Computed values

USbAsO₆ (C2/m) (superlattice, 2/2 stacking) was studied in r²SCAN+D3(BJ) (remark: doubtful), where its electron effective mass equals 6.74 m_e. CsBiS2 (R3m) was studied in HSE06, where its electron effective mass equals 0.25 m_e. Within MGGAC, Sc3InSe6 (R3) is found to have an electron effective mass of 0.77 m_e. Within SCAN+rVV10, NbSeSH (R3m) (superlattice, 1/1 stacking) is found to have an electron effective mass of 0.69 m_e. wolframite-type MgWO₄ (P2/c) was studied in HSE06, where its electron effective mass equals 2.13 m_e. ordered ZnSe₀.₅S₀.₅ (P4̄m2) (superlattice, 4/4 stacking) was studied in HSE06, where its electron effective mass equals 0.16 m_e. BaGaBi (P3m1) was studied in AK13, where its electron effective mass equals 0.38 m_e. MgAl₂Se₂S₂ (C2) (superlattice, 1/1 stacking) was studied in v2-sregTM, where its electron effective mass equals 0.44 m_e. Within PBEsol+U, ordered Zn₀.₅Cd₀.₅Se₀.₂₅Te₀.₇₅ (R3m) (superlattice, 2/2 stacking) is found to have an electron effective mass of 0.07 m_e. Within PBEsol, BiSbTe₂Se₂ (Cm) (superlattice, 1/1 stacking) (remark: doubtful) is found to have an electron effective mass of 0.20 m_e. Within WC+SOC, 3C-SiC (F-43m) is found to have an electron effective mass of 0.29 m_e. When it is measured, the electron mass is 0.32 m_e (3C, conductivity). CsCu₂Cl₂I (P2₁/m) was studied in r2SCAN, where its electron effective mass equals 0.41 m_e. Within r2SCAN, Ti₂Ru₃BiSb (R3m) (superlattice, 1/1 stacking) is found to have an electron effective mass of 0.68 m_e. Ba₂Sr₂AgAuO₄F₂ (C2/m) (superlattice, 4/4 stacking) was studied in r2SCAN, where its electron effective mass equals 1.52 m_e. RbLaS₂ (R3̄m) was studied in PBEsol+SOC, where its electron effective mass equals 0.64 m_e. ordered AlSb₀.₅As₀.₅ (P4̄2₁m) (superlattice, 2/2 stacking) was studied in PBEsol, where its electron effective mass equals 0.25 m_e. B₂SbP (Pmc2₁) was studied in PBEsol (remark: doubtful: the gap is so narrow that the bands may be inverted), where its electron effective mass equals 0.28 m_e. AlSiP (P3m1) was studied in HSE06, where its electron effective mass equals 0.33 m_e. Within r²SCAN+rVV10, NiPtO4 (P-3m1) (4 + 4 superlattice) is found to have an electron effective mass of 1.17 m_e. Within r2SCAN, RbK2Cu3P2 (R-3m) (remark: doubtful) is found to have an electron effective mass of 0.41 m_e. ordered In₀.₇₅Ga₀.₂₅Te₀.₅S₀.₅ (Pm) was studied in r2SCAN, where its electron effective mass equals 0.23 m_e. Within r2SCAN, zircon (ZrSiO₄) (remark: doubtful) is found to have an electron effective mass of 3.60 m_e. Within HSE06, Sc₂SeSF₂ (P2₁/m) (superlattice, 4/4 stacking) is found to have an electron effective mass of 0.45 m_e. Within HSE06, Ag₂ScAlO₄ (P2/m) (superlattice, 3/3 stacking) is found to have an electron effective mass of 0.54 m_e. Within HSE06, ordered Hf₀.₅Zr₀.₅O₂ (P2₁) (superlattice, 2/2 stacking) is found to have an electron effective mass of 1.41 m_e. InSe (Pnnm) was studied in r2SCAN, where its electron effective mass equals 0.26 m_e. In the lab, InSe (phase not stated) shows an electron mass of 0.143 m_e. InBr (Fm-3m) was studied in PBEsol, where its electron effective mass equals 0.22 m_e. Within WC, Ba3STeSe (P2/c) (2 + 2 superlattice) (remark: doubtful) is found to have an electron effective mass of 0.35 m_e. Within MS-PBEl, ordered Si₀.₅Ge₀.₅SeS (P1) (superlattice, 1/1 stacking) is found to have an electron effective mass of 1.23 m_e. ReAlSi (P4/nmm) was studied in PBEsol (remark: doubtful), where its electron effective mass equals 0.49 m_e. Within r2SCAN, MgAlGaSe4 (P222) (3 + 3 superlattice) is found to have an electron effective mass of 0.23 m_e. Within LMBJ, Li₃AgH₄Se₄ (P2) is found to have an electron effective mass of 0.58 m_e.